DFT results

- lautite (CuAsS) in Pnma, (001) surface, 8.0 Å film: PET-MAD-S 1.6 (machine-learned potential) surface energy 1.1 J m⁻²